Calculated properties

VGaO3 [P63/mmc] by LDA (remark: doubtful: it includes the strain energy of another functional's geometry) -> formation energy per atom -2.3 eV/atom
Al3MoRu2 [P4/mmm] by LDA (remark: doubtful: it includes the strain energy of another functional's geometry) -> formation energy per atom -0.4 eV/atom
B$_{6}$CrTa$_{4}$V [P2/m] by HSE06 -> formation energy per atom -0.5 eV/atom
Hg$_{5}$Se$_{3}$Te$_{3}$Zn [P3m1] by PET-MAD-S 1.6 (machine-learned potential) -> formation energy per atom -0.3 eV/atom
HgMg$_{6}$Te$_{7}$ [I-4m2] by r²SCAN -> formation energy per atom -0.9 eV/atom
Fe5Ir4 [I4/mmm] by PET-OMat-S (machine-learned potential) (remark: not the ground state) -> formation energy per atom 0.0 eV/atom
MnN$_{2}$Pd [I-42d] by PBEsol -> formation energy per atom 0.0 eV/atom
MoO$_{5}$W [C2/c] by r²SCAN -> formation energy per atom -2.1 eV/atom
Ca2LuPt7P3 [I-4m2] by HSE06 -> formation energy per atom -1.2 eV/atom
BaCaClP [R3m] by r²SCAN -> formation energy per atom -1.9 eV/atom
NbO$_{4}$Sb [C2/c] by PBEsol -> formation energy per atom -2.2 eV/atom
2H-Te$_{2}$W by r2SCAN+rVV10 -> formation energy per atom -0.1 eV/atom [experiment: Te2W (Pmn21): formation enthalpy = -38 kJ/mol (single crystal, 298.15 K, fluorine combustion calorimetry)]
Ge$_{8}$Mo$_{3}$Ti [Pm] by LDA (remark: doubtful: it includes the strain energy of another functional's geometry) -> formation energy per atom -0.3 eV/atom
Ge$_{13}$SiSn$_{2}$ [P3m1] by r²SCAN -> formation energy per atom 0.1 eV/atom
CrMo$_{2}$O$_{8}$ [P-3m1] by LDA (remark: doubtful: it includes the strain energy of another functional's geometry) -> formation energy per atom -2.1 eV/atom
CdHg$_{2}$Te$_{3}$ [P-3m1] by mBEEF -> formation energy per atom -0.1 eV/atom
Co$_{3}$GeSi [Cmcm] by WC (remark: doubtful: it includes the strain energy of another functional's geometry) -> formation energy per atom -0.2 eV/atom
AsNiZn [Pmn2$_{1}$] by r²SCAN -> formation energy per atom -0.2 eV/atom
Ag$_{5}$Co$_{4}$Nb [P4/mmm] by OFR2 (remark: doubtful: it includes the strain energy of another functional's geometry) -> formation energy per atom 0.4 eV/atom
Cu$_{2}$MoTaTi$_{2}$ [P4mm] by vdW-DF3-opt1 -> formation energy per atom -0.2 eV/atom
Ru4ZnGa5 [P4/mmm] by HSE06 -> formation energy per atom -0.4 eV/atom
CdMnSi [P4/nmm] by HSE06 (remark: not the ground state) -> formation energy per atom 0.1 eV/atom
FH$_{3}$Pb [Pnma] by LDA (remark: doubtful: it includes the strain energy of another functional's geometry) -> formation energy per atom -0.3 eV/atom
CeRuBiO [P4/nmm] by HSE06 -> formation energy per atom -1.8 eV/atom
HfSn2PtS8 [C2/m] by HSE06 (remark: doubtful: it includes the strain energy of another functional's geometry) -> formation energy per atom -0.7 eV/atom
Hf$_{3}$SSe$_{3}$Te$_{2}$ [Cm] by LDA (remark: doubtful: it includes the strain energy of another functional's geometry) -> formation energy per atom -1.2 eV/atom
Se$_{2}$Ti [Pnma] by r2SCAN+rVV10 -> formation energy per atom -1.2 eV/atom
Cl$_{3}$InK [R3] by r²SCAN -> formation energy per atom -1.7 eV/atom
AgCu$_{4}$Pt$_{3}$ [Pmm2] by LDA (remark: doubtful: it includes the strain energy of another functional's geometry) -> formation energy per atom -0.1 eV/atom
PbHfSiO5 [C2/c] by r²SCAN -> formation energy per atom -3.0 eV/atom
TaMoCo3Cu [No. 160] by r2SCAN+rVV10 -> formation energy per atom 0.0 eV/atom
AlNaSe$_{4}$Si [I-4] by PBEsol -> formation energy per atom -0.8 eV/atom